Simulation summary

crystal	space group	system	method	remark	result
Se1 Si1 Zr3	Cmcm	-	DFT-HSE06	-	average DOS within approximately ±0.2 eV of the Fermi level 0.297 states/eV per atom
Cr1 Pt4 V1	Pmmm	ε_[010] = -1.5%, uniaxial	DFT-r2SCAN	doubtful	average DOS within approximately ±0.2 eV of the Fermi level 0.756 states/eV per atom; spin polarization near the Fermi level 24.04 %; largest atomic spin magnetic moment 2.813 Bohr magnetons; energy relative to the unstrained structure 1.717 meV per atom; uniaxial tensile stress (negative in compression) -2.432 GPa
CaNiSn	P4/nmm	-	DFT-r2SCAN	-	average DOS within approximately ±0.2 eV of the Fermi level 0.701 states/eV per atom
Sn1 V2	I4/mmm	(100) biaxial strain, ε = -1%	DFT-r2SCAN	-	average DOS within approximately ±0.2 eV of the Fermi level 0.626 states/eV per atom; average Fermi velocity 3.367 10⁵ m/s; energy relative to the unstrained structure 2.227 meV per atom; mean in-plane stress (negative in compression) -2.388 GPa
Ga1 Re5	Cmmm	(100) biaxial strain, ε = -1.5%	MS-PBEl	-	average DOS within approximately ±0.2 eV of the Fermi level 0.928 states/eV per atom
Ge1 Ru2 W1	P4/mmm	-	optB86b-vdW	-	average DOS within approximately ±0.2 eV of the Fermi level 0.706 states/eV per atom; average Fermi velocity 4.738 10⁵ m/s
Al1 Cu1 Ni1 Zn1	F-43m	-	r²SCAN+rVV10	-	average DOS within approximately ±0.2 eV of the Fermi level 0.316 states/eV per atom; average Fermi velocity 9.585 10⁵ m/s
Rh2 Sc1 Zr1	P4/mmm	-	DFT-HSE06	-	average DOS within approximately ±0.2 eV of the Fermi level 0.580 states/eV per atom
Mo1 Ti2	C2/m	-	TASK	-	average DOS within approximately ±0.2 eV of the Fermi level 1.228 states/eV per atom; average Fermi velocity 3.063 10⁵ m/s
Ag1 Ni1 Pd1 Sn1	I-4m2	constrained to the PdNiCuSn lattice	HSEsol	-	average DOS within approximately ±0.2 eV of the Fermi level 0.322 states/eV per atom; largest atomic spin magnetic moment 0.083 Bohr magnetons
Sb4 V1	C2/c	-	DFT-r2SCAN	doubtful: it relaxed to a cell whose proportions differ from the given one's by over 8%	average DOS within approximately ±0.2 eV of the Fermi level 0.178 states/eV per atom; spin polarization near the Fermi level 29.14 %; Voigt–Reuss–Hill shear modulus 30.78 GPa; E_Hill 76.37 GPa; largest atomic spin magnetic moment 2.519 Bohr magnetons; polycrystalline Poisson's ratio ν (Hill average) 0.240
Mo1 S3 Ta1 Te1	P3m1	-	DFT (LDA)	-	average DOS within approximately ±0.2 eV of the Fermi level 0.761 states/eV per atom; largest atomic spin magnetic moment 0.000 Bohr magnetons